{"compound": "TiNbMo₂N₄(11-20) surface", "space_group": "P-6m2, #187", "system": "t_film = 4.3 Å", "method": "r2SCAN", "mean density of states in a window of roughly ±0.2 eV centred on EF [states/eV per atom]": 0.688}
{"compound": "LiMoOsAl(1 1 0) surface", "space_group": "F-43m, #216", "system": "t_film = 6.4 Å", "method": "r2SCAN", "average nearest-neighbour interatomic distance [Å]": 2.555, "geometric slab thickness excluding atomic radii [Å]": 6.250, "shortest interatomic distance [Å]": 2.467}